First-principles data

r2SCAN predicts that PbHg3Se2Te2 in No. 160 (remark: doubtful: it includes the strain energy of another functional's geometry) has an E_form of -0.2 eV per atom.
PBEsol predicts that PbZnSeTe in No. 69 (at a pressure of 2 GPa) has a calculated energy band gap of 0.0 eV.